When Bi₈Se₃ (R-3m) is calculated with rev-vdW-DF2, the ρ is 8.87 g/cm³, the energy relative to competing phases is 7 meV/atom and the total DOS at the Fermi energy is 0.09 per eV per atom.
When a neutral missing Si atom (v_{Si}) in ordered HoGe₀.₇₅Si₀.₂₅ (Pmm2) is calculated with r²SCAN (remark: 4f moments left out), the total magnetic moment difference (cell with one vacancy minus perfect cell) is 0.00 Bohr magnetons.
When the (010) surface of AgMgInSe3 (Cm) is calculated with RPBE (remark: relaxed again to a volume 9% larger than its try's), the E_ads(H) from RPBE is 1.15 eV.
When YZn3Ga (I4mm) is calculated with r²SCAN, the G-modulus is 49 GPa and the Young modulus is 124 GPa.
We ran r2SCANh on ordered Cu₂ZnSn₀.₈₇₅Si₀.₁₂₅S₄ (Cm) and found that its magnetic moment is 0.00 Bohr magnetons per atom.
When Pd on Ag's site in Ag2HgGeSe3S (Cm) is calculated with r2SCAN+rVV10, against HSE06's band edges, the min(E_T − E_V, E_C − E_T) for the deepest defect level is 0.28 eV, the donor transition level below the conduction band minimum is 0.55 eV, the defect capture barrier E_b (classical) is 0.25 eV and the acceptor PL peak energy is 0.40 eV.
When Zr₃Te (I-4) is calculated with r²SCAN, the mean atomic volume is 23.0 Å3/atom.
We ran r²SCAN on Ca₂BN₂F (Pnma) and found that its E_form is -2.10 eV per atom.
When Ir₃Zn₈ (C2/m) is calculated with r²SCAN, the ρ is 12.20 g/cm³, the energy relative to competing phases is 50 meV/atom, the cohesive energy (E_coh) is 3.25 eV per atom and the total DOS at the Fermi energy is 0.24 per eV per atom.
When Mg₃₂C₁₅Sb (Im-3m) is calculated with r2SCANh, the mean atomic volume is 13.9 Å3/atom.
We ran r²SCAN on Cl in an interstitial position (Clᵢ) in PtS-type PtO (remark: with the framework broken) and found that its binding energy E_b of one inserted Cl atom is -2.78 eV.
When anti-Ruddlesden–Popper Ca₄As₂O (I4/mmm) is calculated with r²SCAN, the bulk elastic modulus is 62 GPa.
We ran r²SCAN on InGa₃₂Al₁₅O₇₂ (P3) and found that its ρ is 5.78 g/cm³, its energy relative to competing phases is 27 meV/atom and its cohesive energy (E_coh) is 5.37 eV per atom.
When NdCu₃Ga₄O₁₂ (Im-3) is calculated with r2SCAN+U, the mean atomic volume is 9.8 Å3/atom.
When WSeS (P-3m1) is calculated with optB88-vdW, the mean atomic volume is 19.8 Å3/atom.
When BeGa₂S₄ (I-4) is calculated with DD-r2SCANH with spin-orbit coupling, the theoretical electronic band gap is 4.40 eV.